DFT results

## rhombohedral ordered Cd$_{0.4}$Zn$_{0.6}$O (R3m, rhombohedral)
HSE06 results
theoretical band gap: 1.5 eV
experiment: Cd0.4Zn0.6O (alloy, wurtzite, P63mc): optical gap = 2.95 eV (direct, electrodeposited polycrystalline film, optical transmission)